Computed values

Crystal & System & Functional & Remark & Result \\
\hline
slab of Pca2_1 Hf$_{0.5}$Zr$_{0.5}$O$_{2}$(111) in contact on both sides with the (111) surface of short-circuited rhodium electrodes & 6 cation planes thick, ordered alloy, fcc Rh strained to fit the film, abrupt single-domain model, polarization counted from cubic fluorite, with 1 O removed for each outermost cation at its top interface, polarized toward the top interface & RPBE on r2SCAN+rVV10 geometries & the same calculation in HSE06 missed its lab check & electron Schottky barrier height with polarization pointing away from the interface 1.71 eV; n-type Schottky barrier with polarisation pointing towards the interface 1.22 eV; hole barrier height for polarization directed away from the interface 2.41 eV; hole Schottky barrier height with polarization pointing toward the interface 2.89 eV \\
a shorted capacitor of polar (Pca21) Hf0.5Zr0.5O2 (001) between Mo(110) electrodes & 8 cation planes thick, ordered alloy, at +1% biaxial strain, bcc Mo strained to fit the film, abrupt single-domain model, polarization counted from cubic fluorite & LDA on r2SCAN+rVV10 geometries & the same calculation in HSE06 missed its lab check & n-type Schottky barrier with polarisation pointing towards the interface 1.05 eV \\
a shorted capacitor of polar (Pca21) Hf0.5Zr0.5O2 (001) between O-ended RuO2(100) electrodes & 8 cation planes thick, ordered alloy, rutile RuO2 strained to fit the film, abrupt single-domain model, polarization counted from cubic fluorite, with 1/2 O removed and 1/2 F added for each outermost cation at its top interface, polarized toward the top interface & PBEsol with a finer k-mesh on r2SCAN+rVV10 geometries & the same calculation in HSE06 missed its lab check; an electrode reconstructed & electron Schottky barrier height with polarization pointing away from the interface 3.11 eV; n-type Schottky barrier with polarisation pointing towards the interface 1.87 eV; hole barrier height for polarization directed away from the interface 0.91 eV; hole Schottky barrier height with polarization pointing toward the interface 2.16 eV \\
slab of Pca2_1 Hf$_{0.5}$Zr$_{0.5}$O$_{2}$(001) in contact on both sides with the Si face of short-circuited CoSi$_{2}$(001) electrodes & 8 cation planes thick, ordered alloy, fluorite-type CoSi2 strained to fit the film, abrupt single-domain model, polarization counted from cubic fluorite, with 1/2 F added for each outermost cation at its top interface, polarized toward the top interface & TASK on r2SCAN+rVV10 geometries & the same calculation in HSE06 missed its lab check; the electrode is strained by up to 5.1% & electron Schottky barrier height with polarization pointing away from the interface 1.88 eV; n-type Schottky barrier with polarisation pointing towards the interface 1.88 eV; hole barrier height for polarization directed away from the interface 3.44 eV; hole Schottky barrier height with polarization pointing toward the interface 3.44 eV \\